Calculated properties

DFT (r2SCAN) run on Mg3Rh4Sb (R-3m) finished: imaginary dielectric function ε2 (interband only) at 3 eV = 10, imaginary dielectric function ε2 (interband only) at 5 eV = 7.6
DFT (r2SCAN) run on Ti3Ru2 (P4/mmm, #123) finished: imaginary dielectric function ε2 (interband only) at 3 eV = 26, imaginary dielectric function ε2 (interband only) at 5 eV = 13
DFT (r2SCAN) run on La2Ir2Zn (C2/c, #15) finished: imaginary dielectric function ε2 (interband only) at 3 eV = 18, imaginary dielectric function ε2 (interband only) at 5 eV = 8.6
DFT (r2SCAN) run on Ti3SnO (Cmcm, #63) finished: imaginary dielectric function ε2 (interband only) at 0.5 eV = 63, imaginary dielectric function ε2 (interband only) at 0.75 eV = 41, imaginary dielectric function ε2 (interband only) at 1 eV = 34, imaginary dielectric function ε2 (interband only) at 1.25 eV = 32, imaginary dielectric function ε2 (interband only) at 1.5 eV = 27, imaginary dielectric function ε2 (interband only) at 2 eV = 19